Calculated properties

According to DFT (r2SCAN), Ir4PtAl5 (P4/mmm) has a volume of 13.7 Å³ per atom.
At the DFT (r2SCAN) level, the Ta-Ru compound Ta<sub>3</sub>Ru<sub>5</sub> (Pbam) shows a volume of 15.2 Å³ per atom.
At the DFT (r2SCAN) level, the Ti-Rh-Zn compound TiRh<sub>5</sub>Zn<sub>4</sub> (P4/mmm) shows a volume of 13.6 Å³ per atom.
According to r2SCAN+rVV10, C8H18N3OP (P-1) has a volume of 8.5 Å³ per atom.
According to DFT (r2SCAN), La2YAg2Al7 (R-3m) has a volume of 20.6 Å³ per atom.
At the DFT (r2SCAN) level, the Y-Ni-Ir compound Y<sub>5</sub>NiIr<sub>4</sub> (P4/mmm) shows a volume of 19.8 Å³ per atom.
According to DFT (r2SCAN), the Sc-Co-Zn compound Sc<sub>5</sub>Co<sub>2</sub>Zn (I4/mcm) has a volume of 18.7 Å³ per atom.
According to r2SCAN+rVV10, La<sub>3</sub>Sb<sub>2</sub>S (Fddd) has a volume of 31.5 Å³ per atom.
At the DFT (r2SCAN) level, the Mg-Zr compound Mg<sub>7</sub>Zr (I4/mmm) shows a volume of 22.3 Å³ per atom.
According to DFT (r2SCAN), NaFeVTe<sub>3</sub> (sodium iron vanadium telluride) (P2<sub>1</sub>/m) has a volume of 25.9 Å³ per atom.
At the DFT (r2SCAN) level, the Fe-Ru-Rh compound FeRuRh<sub>2</sub> (P4/mmm) shows a volume of 13.3 Å³ per atom.
According to DFT (r2SCAN), Y<sub>2</sub>AgO<sub>4</sub> (yttrium silver oxide) (I4/mmm) has a volume of 13.3 Å³ per atom.
At the r2SCAN+U level, FeAcTeO<sub>6</sub> (P-31c) shows a volume of 14.2 Å³ per atom.
At the r2SCAN+rVV10 level, Au<sub>2</sub>Cs<sub>4</sub>HI (Cmcm) shows a volume of 39.1 Å³ per atom.
At the DFT (r2SCAN) level, KAg<sub>2</sub>F<sub>4</sub> (potassium silver fluoride) (C2/c) shows a volume of 16.3 Å³ per atom.
At the DFT (r2SCAN) level, Ca2Ru3O8 (C2/m) shows a volume of 12.8 Å³ per atom.